Calculated properties

[PET-OMat-S (machine-learned potential)] barium beryllium oxide (BaBe3O4) (P-62c, no. 190), point defect v_Be^× (4-fold site), 64-atom supercell, elemental reference states: ΔE_f = 7.0 eV